Compound; Space group; Case; Method; Lowest ω_opt(Γ) (< 0 if imaginary) [1/cm]
intermetallic Zr3MoRu2; #123; -; GGA-PBEsol; 86.09
intermetallic Ta3Ir5; #38; at p = 6 GPa; PET-MAD-S 1.6 (machine-learned potential); 78.25
cadmium tin sulfide (CdSnS2); #166; -; GGA-PBEsol; 54.86
intermetallic InCu2Bi; #59; -; PET-OMat-S (machine-learned potential); 29.05